1. V$_{2}$Ni$_{6}$O$_{9}$(1$\bar{2}$0) surface [P$\bar{1}$]: r²SCAN surface energy σ 1.11 J m-2
2. LaAsS [Pnma], elements: metals: r²SCAN+rVV10 lowest antisite pair formation energy 4.77 eV
3. Co$_{7}$CaF$_{16}$ [I422]: HSE06 ΔH$_{f}$ -2.65 eV/atom
4. AlMn$_{7}$Bi$_{3}$Sr$_{4}$O$_{24}$ [R3]: HSE06 cell volume per atom 11.1 Å3/atom
5. Cd$_{4}$Ni$_{4}$FeMn$_{2}$ [P4/mmm]: r²SCAN cell volume per atom 16.2 Å3/atom
6. Nb8Si11As5 [P4mm]: r²SCAN net magnetic moment μ 0.00 μB/atom
7. MnAl7Nb8O31F [Pm]: r²SCAN0 computed energy gap 4.17 eV
8. Ga$_{3}$Mg$_{3}$N$_{5}$(10$\bar{1}$1) surface [R3m]: r²SCAN surface energy σ 1.55 J m-2
9. cubic BAs [F-43m], start: r²SCAN: G0W0@r²SCAN smallest direct energy gap from single-shot GW with r²SCAN orbitals and eigenvalues 4.30 eV, lowest direct bandgap relative to the fundamental bandgap (one-shot GW from r2SCAN) 2.24 eV; vs experiment: smallest direct gap = 4.12 eV (298 K, ellipsometry)
10. KScC2O6 [I-42d]: r²SCAN computed energy gap 5.20 eV
11. Pd$_{3}$Y$_{5}$(10$\bar{1}$2) surface [P6$_{3}$/mcm]: r²SCAN surface energy σ 0.98 J m-2
12. Al$_{6}$GaCu$_{7}$O$_{14}$ [R$\bar{3}$]: r²SCAN cell volume per atom 10.0 Å3/atom
13. ordered In$_{0.5}$Ga$_{1.5}$O$_{3}$ [Cm]: HSE06 computed energy gap 3.68 eV; vs experiment: In0.5Ga1.5O3 (alloy): band gap = 4.55 eV (film)
14. SnScAgSe$_{4}$(211) surface [Imma]: r²SCAN surface energy σ 0.40 J m-2
15. MnP-type IrSi(011) surface [Pnma]: r²SCAN (remark: on (011), with the saddle 0.53 eV below the gas) r2SCAN H$_{2}$O(g) dissociative chemisorption barrier 0.00 eV
16. ThY$_{2}$O$_{4}$ClF(10$\bar{1}$0) surface [P$\bar{3}$m1]: r²SCAN+rVV10 surface energy σ 0.91 J m-2
17. Al$_{8}$InNa$_{6}$Rb$_{17}$F$_{48}$ [Fm$\bar{3}$m]: r²SCAN stabilisation energy of the self-trapped hole relative to the delocalised hole 1.64 eV, depth of the in-gap state of the self-trapped hole 3.27 eV
18. ZrNiN$_{2}$ [R$\bar{3}$m]: r²SCAN ΔH$_{f}$ -0.94 eV/atom
19. Hf$_{4}$ScN$_{5}$ [R$\bar{3}$m], neutral nitrogen monovacancy, at the N-rich extreme: r²SCAN formation energy E$_{f}$ 3.27 eV
20. CsTlGa2S4 [C2/c]: r²SCAN ρ 4.55 g/cm³, E$_{compound}$ − E$_{competing}$ phases -3 meV per atom, cohesive energy 3.54 eV/atom
21. ZnCdMgAs$_{2}$ [P3m1]: r²SCAN cell volume per atom 21.1 Å3/atom
22. Ti$_{2}$Cr$_{2}$O$_{7}$ [P$\bar{1}$]: r²SCAN+U computed direct band gap 2.20 eV
23. CsGaTe2 [C2/c]: HSE06 computed direct band gap 2.37 eV, computed electronic band gap E$_{g}$ with SOC included 1.95 eV
24. TiBe$_{4}$PbO$_{7}$ [F$\bar{4}$3m]: r²SCAN bulk elastic modulus 209 GPa